Simulation summary

Task: estimate the r2SCAN result for cubic BaNiSi (P213, #198).
Answer: magnetic moment 0.00 μB per atom

Q: What does r2SCAN give for tetragonal HgCdGeSiP4 (I-4, #82)?
A: The formation energy is -0.15 eV per atom.

Q: What does r2SCAN give for trigonal LiZn8Zr9N18 (P3m1, #156)?
A: The shear modulus is 81 GPa and the Young's modulus is 211 GPa.

Q: What does r2SCAN+U+rVV10 give for triclinic Cu18O17(O2) (P1, #1)?
A: The volume is 10.3 Å³ per atom.

Task: estimate the r2SCAN result for the cubic Mg2Ti6C7 (111) surface (Fm-3m, #225).
Answer: work function 4.19 eV

Task: estimate the G₀W₀@r2SCAN result for SrSiO3 (P212121).
Answer: calculated band gap by G0W0 7.96 eV

Q: What does r2SCAN give for monoclinic Ti5C4N (C2/m, #12)?
A: The bulk modulus is 271 GPa.

Q: What does r2SCAN give for tetragonal LaW4B4 (P42/n, #86)?
A: The calculated band gap is 0.00 eV.

Task: estimate the r2SCAN result for V_O⁰ in cubic Ba2TiTaO6 (Fm-3m, #225) (O-rich conditions).
Answer: formation energy 6.82 eV

Task: estimate the r2SCAN result for monoclinic LiMg4RhF12 (P21, #4).
Answer: magnetic moment 0.00 μB per atom

Task: estimate the HSE06 result for monoclinic La2Ti2Si2O11 (C2/m, #12).
Answer: calculated least direct gap 3.38 eV

Q: What does r2SCAN give for trigonal NaMg2Sc2Zr2N3 (P-3m1, #164)?
A: The shear modulus is 37 GPa and the Young's modulus is 97 GPa.

Task: estimate the r2SCAN result for CaLaAl (P63/mmc).
Answer: density 3.77 g/cm³, cohesive energy 3.53 eV/atom and states at Fermi level 0.184 per eV per atom

Q: What does r2SCAN give for rhombohedral Cs4Zn5W6O25 (R3, #146)?
A: The formation energy is -2.12 eV per atom.

Q: What does r2SCAN give for Ca2Sc3Ge4 (Pnma)?
A: The density is 4.30 g/cm³, the energy above competing phases is -31 meV/atom, the cohesive energy is 4.41 eV/atom and the states at Fermi level is 0.47 per eV per atom.

Q: What does r2SCAN give for the tetragonal Y3Ni8Ge8 (001) surface (I4/mmm, #139) (remark: on (001), O next to Ge, H to Ni)?
A: The barrier to splitting gaseous H2O in r2SCAN is 0.86 eV, the barrier to splitting adsorbed H2O in r2SCAN is 1.01 eV, the transition-state energy for splitting H2O in r2SCAN is 0.86 eV and the energy of H2O's fragments side by side in r2SCAN is 0.05 eV.

Task: estimate the r2SCAN result for tetragonal Tb5SiSe4 (I4/m, #87).
Answer: elongation of the equilibrium shape 1, flatness of the equilibrium shape 1.01, share of the equilibrium shape on its main form of face 52 %, mean surface energy of the equilibrium shape 0.69 J/m², formation energy of a 5 nm particle -1.754 eV per atom and sphericity of the equilibrium shape 0.83

Task: estimate the HSE06 result for rhombohedral BiMg2GaO6 (R3, #146).
Answer: formation energy -1.87 eV per atom

Q: What does r2SCAN+rVV10 give for trigonal Mg3Al4As6S8Br2 (P-3m1, #164)?
A: The volume is 22.8 Å³ per atom.

Task: estimate the r2SCAN+U result for double perovskite Ba2CoWO6.
Answer: shear modulus 68 GPa and Young's modulus 175 GPa

Q: What does r2SCAN give for cubic SnS2 (Fd-3m, #227)?
A: The electronic permittivity by r2SCAN is 6.45.
When SnS2 (P-3m1) is measured, the electronic permittivity is 5.7 (along c, infrared reflectivity).

Task: estimate the r2SCAN result for Li3Hf9Ni3Pd5PtAl3Sn6 (Cm).
Answer: volume 18.2 Å³ per atom

Task: estimate the r2SCAN+rVV10 result for the cubic MoN2 (210) surface (Fd-3m, #227) (remark: may be polar).
Answer: surface energy 1.17 J/m²

Task: estimate the r2SCAN result for Sc4ON3 (P4/mmm).
Answer: volume 11.2 Å³ per atom

Task: estimate the r2SCAN+rVV10 result for the (111) surface of Mg3In2Sn3As8 (P-42m).
Answer: surface energy 0.76 J/m²

Q: What does r2SCAN give for tetragonal Hf8Ge7Te8 (P-4m2, #115) (NSP calculation)?
A: The volume is 22.2 Å³ per atom.

Task: estimate the r2SCAN+rVV10 result for the orthorhombic GeS2 (100) surface (Ibam, #72).
Answer: surface energy 0.13 J/m²

Q: What does HSE06 with spin-orbit coupling where it matters, over all directions give for orthorhombic Bi2Al4O9 (Pbam, #55)?
A: The electron effective mass is 0.66 electron masses.

Task: estimate the r2SCAN result for the orthorhombic ThSi (001) surface (Cmcm, #63).
Answer: surface energy 1.17 J/m²

Q: What does HSE06+D3 give for W7Se2S28 (P1)?
A: The calculated least direct gap is 2.44 eV, the calculated band gap with spin-orbit coupling is 2.21 eV, the density is 4.84 g/cm³ and the energy above competing phases is 43 meV/atom.

Q: What does r2SCAN give for the hexagonal SrPd4B (0001) surface (P6/mmm, #191)?
A: The surface energy is 1.22 J/m².

Q: What does r2SCAN give for cubic TiTc2Si (Fm-3m, #225)?
A: The density is 8.22 g/cm³, the energy above competing phases is 110 meV/atom, the cohesive energy is 6.06 eV/atom and the states at Fermi level is 0.95 per eV per atom.